Simulation summary

Crystal & Space group & Method & Result \\
\hline
Y2Pd5Ga4 & Fmmm & r²SCAN & width of hyperbolic range 0.00 eV; mean interband ε2 from 800 to 2500 nm 40 \\
La$_3$Mg$_7$Ge$_4$ & C2/m & r²SCAN & formation energy -0.53 eV per atom \\
CaY$_2$GaO & P4/mmm & r²SCAN & reflectance (450 nm) 49 %; reflectance (550 nm) 55 %; reflectance (633 nm) 55 %; reflectance (650 nm) 55 % \\
ZrTiGe & P$\bar{6}$2m & r²SCAN & interband ε2 (0.5 eV) 50; interband ε2 (0.75 eV) 30; interband ε2 (1 eV) 26; interband ε2 (1.25 eV) 33; interband ε2 (1.5 eV) 38; interband ε2 (2 eV) 17 \\